| formula | functional | remark | rate per path of hopping in the easiest direction (25 °C) [s⁻¹] | rate per path of hopping in the easiest direction (100 °C) [s⁻¹] | rate per path of hopping in the easiest direction (250 °C) [s⁻¹] | rate per path of hopping in the easiest direction (400 °C) [s⁻¹] |
|---|---|---|---|---|---|---|
| a single Sb adatom on Cu(110) | transition-state theory on r²SCAN+rVV10 | this method missed its lab check on barriers | 3.4e+06 | 4.8e+07 | 9.8e+08 | 5.2e+09 |
| single adsorbed manganese atom on (0001)-oriented titanium strained 3% in biaxial tension | transition-state theory on PBEsol | not checked against measurements; a lower route may have been missed; functionals disagree on its spin | 4.4e+07 | 3.9e+08 | 4.8e+09 | 1.9e+10 |
| a single Ge adatom on monolayer 1T-PtSe2 | transition-state theory on r²SCAN+rVV10 | this method missed its lab check on barriers; the program warned about an electronic state | 8.9 | 2100 | 1.1e+06 | 3.3e+07 |
| C monomer on Al(100) | transition-state theory on PBEsol | the same calculation in r2SCAN+rVV10 missed its lab check on barriers; the prefactor is assumed, and may be tenfold off | 0.96 | 450 | 540000 | 3e+07 |
| isolated Y adatom on the bare MgO(100) surface | transition-state theory on HSE06//r²SCAN+rVV10 with r²SCAN+rVV10's prefactor | the same calculation in r2SCAN+rVV10 missed its lab check on barriers | 0.30 | 110 | 89000 | 3.7e+06 |
| isolated Co adatom on 2 ML of pseudomorphic Ir on Rh(111) | transition-state theory on RPBE with PBEsol's prefactor | not checked against measurements; the added element's arrangement is assumed | 9.5e+08 | 4.9e+09 | 3.1e+10 | 8.8e+10 |
| single W adatom on the Ta_0.75Cr_0.25 top layer of Ta(110) | transition-state theory on RPBE with PBEsol's prefactor | not checked against measurements; the added element's arrangement is assumed | 8.3e-17 | 4.2e-11 | 0.00014 | 0.55 |
| a single Bi adatom on bare α-Al2O3(0001) | transition-state theory on HSE06//r²SCAN+rVV10 with r²SCAN+rVV10's prefactor | the same calculation in r2SCAN+rVV10 missed its lab check on barriers | 81000 | 2.2e+06 | 9.5e+07 | 7.6e+08 |
| single Co adatom on θ-TaN(0001), with a full layer of NH in the places of the next N | transition-state theory on RPBE with rev-vdW-DF2's prefactor | the same calculation in r2SCAN+rVV10 missed its lab check on barriers; an idealized termination | 0.0040 | 4.9 | 17000 | 1.5e+06 |
| isolated Cr adatom on the bare TiC(100) surface | transition-state theory on r²SCAN+rVV10 | this method missed its lab check on barriers | 4.4e+08 | 1.9e+09 | 1e+10 | 2.6e+10 |
| Ge monomer on Mo(100) | transition-state theory on r²SCAN+rVV10 with PBEsol's prefactor | this method missed its lab check on barriers; the slab's magnetism may be an artefact | 2.7e-16 | 1.3e-10 | 0.00040 | 1.6 |
| isolated Mn adatom on NH-terminated TiN(111) (1 ML NH on the sites of the next N layer) | transition-state theory on RPBE with r²SCAN+rVV10's prefactor | the same calculation in r2SCAN+rVV10 missed its lab check on barriers; functionals disagree on its spin; an idealized termination | 410 | 43000 | 8.5e+06 | 1.6e+08 |